Crystal; Symmetry; Theory; Relative coherence contribution to the lattice thermal conductivity at 300 K (BTE, r2SCAN) [%]; κph anisotropy (most conductive over least conductive direction) at T = 300 K in r2SCAN; Lowest directional κL at 300 K (r2SCAN) [W/m-K]; Average frequency-normalised phonon broadening at 300 K at the r2SCAN level [%]; Average κL at 300 K (BTE, r2SCAN) [W/m-K]
ordered Ba0.5Sr0.5O; R-3m, No. 166; Boltzmann equation in r2SCAN; 5.71; 1.02; 3.94; 4.7; 3.96